DFT results

crystal, space group, functional, mass density [g/cm³], mean nearest-neighbour (NN) spacing [Å], unit-cell parameter a [Å], cell length c [Å], average Cr-site bond length (4 nearest neighbors) [Å]
Y2Mn3CrSi4, P-4m2, DFT (PBEsol), 5.529, 2.473, 3.846, 10.30, 2.356